{"compound": "oxidative addition Co(CO)3(g) + CH3CH2I(g) → Co(C2H5)I(CO)3(g)", "method": "ωB97X-D3(BJ)", "atomic charge of Co in the first reactant from Hirshfeld population analysis [e]": 0.06, "second reactant's reacting C–I bond length [Å]": 2.13, "Mayer bond order of the reacting C-I bond in the second reactant": 1.03, "C Hirshfeld charge (reaction site, second reactant) [e]": -0.08}
{"compound": "oxidative addition Co(CH2CHCH2)(CO)2(g) + SiH2Cl2(g) → CoH(CH2CHCH2)(SiHCl2)(CO)2(g)", "method": "ωB97X-D3(BJ)", "atomic charge of Co in the first reactant from Hirshfeld population analysis [e]": -0.01, "second reactant's reacting Si–H bond length [Å]": 1.47, "Mayer bond order of the reacting Si-H bond in the second reactant": 0.94, "q_Hirshfeld(Si) in reactant 2 [e]": 0.35}
{"compound": "gas-phase reaction CoCp(CO) + Si(OH)2(OSiH3)2 → CoH(OSi(OH)(OSiH3)2)Cp(CO)", "system": "second reactant: a molecular model of a geminal silanol; surface modeled: silica", "method": "ωB97X-D3(BJ)", "atomic charge of Co in the first reactant from Hirshfeld population analysis [e]": 0.15, "second reactant's reacting H–O bond length [Å]": 0.96, "Mayer bond order of the reacting H-O bond in the second reactant": 0.93}
{"compound": "oxidative addition Co(CO)2(NO)(g) + HCl(g) → CoHCl(CO)2(NO)(g)", "method": "ωB97X-D3(BJ)", "remark": "spin-contaminated", "atomic charge of Co in the first reactant from Hirshfeld population analysis [e]": 0.10}